Compound, Space group, System, Functional, Remark, Formation energy E_f [eV]
Ni3Sn7, Im-3m, "neutral tin-on-nickel antisite defect (Sn_Ni), 40-atom cell, Sn-rich", optPBE-vdW, doubtful: it includes the strain energy of another functional's geometry, 2.12